DFT results

KAgFeCl5 (space group C2/c) by r2SCAN+U+rVV10 → average QTAIM atomic volume of K 21.5 Å^3, average QTAIM atomic volume of Ag 21.1 Å^3, average QTAIM atomic volume of Fe 11.4 Å^3, average QTAIM atomic volume of Cl 32.7 Å^3
CsMgSbCl6 (space group P312) by r2SCAN+SOC → r2SCAN+SOC band gap 3.54 eV
IrZn3 (space group I4/mmm) by r2SCAN meta-GGA → average QTAIM atomic volume of Ir 19.8 Å^3, average QTAIM atomic volume of Zn 11.5 Å^3
BAsO3 (space group P21/c) by r2SCAN+rVV10 → effective hole mass along a direction tilted 2° from the c axis 2.1 m_0, b-axis hole mass mh,b 4.4 m_0, hole mass 2° off the bc-plane normal 8.6 m_0
BaTeF (space group C2/m) by r2SCAN+rVV10 → ΔE(VB1–VB2) 0.32 eV
V3W(PO4)6 (space group P1) by r2SCAN+U → distance to the convex hull 1 meV/atom, density 3.39 g/cc
GdPt2Ge2 (space group P4/nmm) by r2SCAN meta-GGA → density 12.4 g/cc
CrAm2SbO7 (space group Imma) by r2SCAN+U → Vzz(Cr) -2.75 ×10²¹ V/m², asymmetry parameter of the electric field gradient at Cr 0.85, magnitude of CQ(Cr) 9.98 MHz, Cr NQR frequency ν_NQR (highest line) 5.56 MHz, Vzz(Sb) 11.9 ×10²¹ V/m², asymmetry parameter of the electric field gradient at Sb 0.30
hexagonal Dy(OH)3 (space group P63/m) by r2SCAN meta-GGA → average net Bader charge per Dy atom 2.27 e, average net Bader charge per O atom -1.30 e, average net Bader charge per H atom 0.55 e
ScCo2Sn2 (space group Pmmn) by r2SCAN meta-GGA → closest Co–Sn contact distance 2.63 angstrom, closest Sc–Co contact distance 2.68 angstrom
Y13Mg2 (space group P-1) by r2SCAN meta-GGA → d ln μ/d ln V of the magnetic moment μ 1.07, hydrostatic bulk modulus 39.8 GPa
Sr4CaAl9 (space group R-3m) by r2SCAN meta-GGA → enthalpy of formation -0.3 eV per atom
KGeF3 (space group P21/m) by r2SCAN meta-GGA → r2SCAN Eg w/o SOC 4.16 eV
C6H15Cl2N (space group P-1) by HSE06 hybrid DFT → calculated electronic band gap 6.1 eV
Ti8Sb (space group I4/mmm) by r2SCAN meta-GGA → wavelength of the dip in reflectivity 530 nm, reflectance at the dip 48 %
Mg2MnVO6 (space group P1) by r2SCAN+U → incompressibility 153 GPa
CaMnRhAs2 (space group I-4m2) by r2SCAN meta-GGA → Ca 3d contribution to N(EF) in states per eV per Ca atom 0.19, Mn 3d contribution to N(EF) in states per eV per Mn atom 0.35, Rh 4d contribution to N(EF) in states per eV per Rh atom 0.63, As 4s contribution to N(EF) in states per eV per As atom 0.038, As 4p contribution to N(EF) in states per eV per As atom 0.33
Sr2SiO4 (space group P21/m) by r2SCAN meta-GGA → enthalpy of formation -3.2 eV per atom [experiment: Sr2SiO4 (phase not stated): formation enthalpy -2304.5 kJ/mol (298 K)]
In4I3Br (space group P2/c) by r2SCAN+rVV10 → closest In–Br contact distance 3.01 angstrom, closest In–I contact distance 3.22 angstrom
Ba2Ru3O10 (space group C2/m) by r2SCAN shifted to the HSE06 gap → refractive index extrapolated to infinite wavelength 2.87, ε_inf 8.23, refractive index n (λ = 589 nm) 3.43, long-wavelength birefringence 0.496, Δn at 589 nm 1.222, E_onset (direct absorption, α = 1/μm) 1.49 eV
La2Ga2Sn (space group Cmcm) by r2SCAN meta-GGA → elastic tensor component C44 38.1 GPa, elastic tensor component C55 61.8 GPa, elastic tensor component C66 35.8 GPa
PdAgAl2 (space group Fm-3m) by r2SCAN meta-GGA → 450 nm reflectance 56 %, 550 nm reflectance 57 %, 633 nm reflectance 54 %, 650 nm reflectance 53 %
RbFeU2S4 (space group Cmcm) by HSE06 hybrid DFT → calculated electronic band gap 0.2 eV
ScMg5Ga6 (space group Immm) by r2SCAN meta-GGA → average QTAIM atomic volume of Sc 12.3 Å^3, average QTAIM atomic volume of Mg 6.6 Å^3, average QTAIM atomic volume of Ga 29.1 Å^3
AlPSe3S (space group P1) by r2SCAN+rVV10 → modulus of rigidity (G) 16.8 GPa, Young modulus 41.6 GPa, Poisson's ratio 0.24, density 3.63 g/cc, hydrostatic bulk modulus 25.5 GPa, universal anisotropy 2.9
CrSnO2 (space group P63/mmc) by r2SCAN+U → calculated band gap including spin-orbit coupling 0.00 eV
CuAu4 (space group C2/m) by r2SCAN meta-GGA → average QTAIM atomic volume of Cu 10.9 Å^3, average QTAIM atomic volume of Au 17.8 Å^3
C6H12F6O8S4Sr (space group C2/c) by r2SCAN+rVV10 shifted to the HSE06 gap → E_onset (direct absorption, α = 1/μm) 6.96 eV, calculated absorption onset energy minus bandgap 0.05 eV, E_onset (direct absorption, α = 10/μm) 7.00 eV, 589 nm absorption coefficient due to k-conserving transitions 0.00 per μm, ideal PCE at 0.5 μm absorber thickness (direct transitions only) 0.0 %
V5CrGe2 (space group P-4m2) by r2SCAN meta-GGA → V/N 13 Å³/atom
C5H9NO6P2S (space group P-1) by r2SCAN+rVV10 → average QTAIM atomic volume of C 9.7 Å^3, average QTAIM atomic volume of H 3.5 Å^3, average QTAIM atomic volume of P 3.5 Å^3, average QTAIM atomic volume of O 17.3 Å^3, average QTAIM atomic volume of N 12.9 Å^3, average QTAIM atomic volume of S 23.1 Å^3
La6CoIn2N (space group P-1) by r2SCAN meta-GGA → average QTAIM atomic volume of La 26.6 Å^3, average QTAIM atomic volume of Co 22.6 Å^3, average QTAIM atomic volume of In 47.7 Å^3, average QTAIM atomic volume of N 15.4 Å^3
FrK2Sb (space group Fm-3m) by r2SCAN+rVV10 → ΔE(VB1–VB2) 0.00 eV